DFT results

formula  symmetry  case  functional  remark  result  lab value
BaLi2  P6/mmm  -  DFT-r2SCAN  doubtful  unit-cell edge length c 4.500 Å  -
SrC2-II  C2/c  -  RPBE  -  lowest ω<sub>opt</sub>(Γ) (< 0 if imaginary) 64.17 cm-1  -
AgCl<sub>6</sub>Cs<sub>2</sub>Sc  #123  P4/mmm ordering, 33% unlike pairs  DFT-PBEsol  -  ρ 3.722 g cm⁻³; mean distance to the closest neighbouring atom 2.687 Å  -
Sr2TiSnO6  C2/m  -  DFT-PBE  -  mean Ti-site bond distance (CN = 6) 1.980 Å  -
Ag<sub>4</sub>NaSb<sub>2</sub>  #166  uniaxially strained by +3% along [1-100]  rev-vdW-DF2  -  density of states within about 0.2 eV of the Fermi energy 0.312 states/eV per atom; strain-induced change in total energy 1.947 meV atom⁻¹; axial stress under uniaxial loading (tensile positive) 0.818 GPa  -
CoMnO2  R-3m  -  PBE+U  -  density of states within about 0.2 eV of the Fermi energy 1.148 states/eV per atom; average electron speed at the Fermi level 0.467 10⁵ m/s; spin polarization near E<sub>F</sub> 100 %; maximum spin magnetic moment on a single atom 4.608 Bohr magnetons  -
cubic zinc blende AlN  -  cell parameters taken from GaN  DFT-HSE06  -  theoretical energy gap 4.42 eV  unstrained AlN (zincblende, F-43m): band gap 5.4 eV (298 K)
La<sub>2</sub>S<sub>2</sub>Te  #139  at 6 GPa  DFT-PBE  -  harmonic average of the effective mass of holes over crystal directions 0.318 m_e  -
ITl  -  2D slab, +3% in-plane biaxial strain  rev-vdW-DF2  -  lowest ω<sub>opt</sub>(Γ) (< 0 if imaginary) 14.57 cm-1  -
Bi<sub>2</sub>GaTl  #156  -  PET-OMat-S (machine-learned potential)  -  G<sub>H</sub> 13.04 GPa; VRH Young's modulus 34.16 GPa; elastic constant C<sub>11</sub> 47.37 GPa; elastic constant C<sub>12</sub> 22.75 GPa; elastic constant C<sub>13</sub> 17.64 GPa; elastic constant C<sub>33</sub> 58.39 GPa  -
GaInO<sub>2</sub>  #187  -  PBE+D3(BJ)  without LO-TO splitting  highest-frequency Γ mode without LO–TO splitting 461 cm-1  -
CoFe<sub>4</sub>Mn<sub>2</sub>Ni  #160  -  MACE-MPA-0 (machine-learned potential)  -  G<sub>H</sub> 70.86 GPa; VRH Young's modulus 181.9 GPa; elastic constant C<sub>11</sub> 290.4 GPa; elastic constant C<sub>12</sub> 86.70 GPa; elastic constant C<sub>13</sub> 41.41 GPa; elastic constant C<sub>33</sub> 341.2 GPa  -
Co<sub>2</sub>Fe<sub>3</sub>Pd  #123  -  WC  -  density of states within about 0.2 eV of the Fermi energy 0.644 states/eV per atom; spin polarization near E<sub>F</sub> -55.91 %; maximum spin magnetic moment on a single atom 2.851 Bohr magnetons  -
HfNbWC₃  P3m1  -  MACE-MPA-0 (machine-learned potential)  -  elastic constant C<sub>44</sub> 207.2 GPa; VRH Poisson's ratio 0.281; polycrystalline P-wave velocity 6.847 km/s; shear sound speed (polycrystalline) 3.782 km/s; Θ<sub>D</sub> (elastic) 558.5 K  -
Cd<sub>4</sub>S<sub>2</sub>SeTe  #156  -  AM05  doubtful: it includes the strain energy of another functional's geometry  E<sub>f</sub> -0.50 eV/atom  -
WB2  P6/mmm  on the lattice of MgB2  DFT-PBEsol  -  lowest ω<sub>opt</sub>(Γ) (< 0 if imaginary) 125.7 cm-1  -
O<sub>9</sub>Pb<sub>3</sub>SnTi<sub>2</sub>  #99  -  DFT-PBEsol  -  electron effective mass 0.77 m_e  -
BePd  #221  cell parameters taken from BeNi  DFT-PBE  -  density of states within about 0.2 eV of the Fermi energy 0.287 states/eV per atom; average electron speed at the Fermi level 6.499 10⁵ m/s  -
CaMnSSe  #8  uniaxial [100] strain of +1.6%, laterally clamped  DFT-PBEsol  -  maximum spin magnetic moment on a single atom 4.154 Bohr magnetons; strain-induced change in total energy 1.469 meV atom⁻¹; axial stress under uniaxial loading (tensile positive) 1.603 GPa  -
Cr<sub>2</sub>MoN<sub>4</sub>Ru  #25  -  DFT-PBEsol  -  ρ 8.317 g cm⁻³; mean distance to the closest neighbouring atom 2.003 Å; cell length a 2.767 Å; lattice parameter b 5.359 Å; unit-cell edge length c 4.807 Å; mean Ru-site bond distance (CN = 6) 2.198 Å  -
WCu  R-3m  -0.75% biaxial strain in the (0001) plane  DFT-PBEsol  -  cell volume per atom 13.8 Å³ per atom  -
B2 IrAl  Pm-3m  -  SevenNet-0 (machine-learned potential)  -  cell volume per atom 13.8 Å³ per atom  -
Co<sub>2</sub>MnNi<sub>4</sub>Pt  #25  -  DFT-PBEsol  -  density of states within about 0.2 eV of the Fermi energy 1.479 states/eV per atom; spin polarization near E<sub>F</sub> -22.97 %; maximum spin magnetic moment on a single atom 2.779 Bohr magnetons  -
GaGe<sub>2</sub>S<sub>5</sub>Sb  #156  -  DFT (LDA)  -  cell volume per atom 19.4 Å³ per atom  -
LaBiAl2O6  P4/mmm  -  DFT-r2SCAN  doubtful  harmonic average of the effective mass of holes over crystal directions 1.215 m_e  -
NV  #194  at 9 GPa  DFT-r2SCAN  doubtful: it includes the strain energy of another functional's geometry  relative enthalpy (rocksalt structure taken as zero) -79.87 meV atom⁻¹  -
Ge<sub>2</sub>HfO<sub>6</sub>Sn  #107  at 6 GPa  DFT-r2SCAN  -  electron effective mass 0.48 m_e  -
La2Sn  P63/mmc  -  PET-OMat-S (machine-learned potential)  -  bulk modulus 46 GPa  -
CaHf<sub>2</sub>O<sub>6</sub>Pb  #99  -  DFT-PBEsol  -  electron effective mass 0.49 m_e  -
HfMoCN  P3m1  -  DFT-PBEsol  -  E<sub>f</sub> -0.58 eV/atom  -
InSbTe<sub>3</sub>  #160  uniaxially strained by +1% along [11-20]  PBE+D3(BJ)  -  strain-induced change in total energy 0.419 meV atom⁻¹; axial stress under uniaxial loading (tensile positive) 0.440 GPa  -
PbF2  Fm-3m  -  MACE-MPA-0 (machine-learned potential)  -  bulk modulus 63 GPa  bulk modulus 61.07 GPa (fluorite, single crystal, 300 K, adiabatic, ultrasonic pulse)